crystal; space group; system; method; remark; highest zone-center phonon [cm-1]
NaLiC₂; Imm2; +3% biaxial strain in (010), no Poisson relaxation; PET-OMAD-S (machine-learned potential); without LO-TO splitting; 1863
fluorite-type CoSi2; Fm-3m; -; PET-MAD-S 1.6 (machine-learned potential); without LO-TO splitting; 306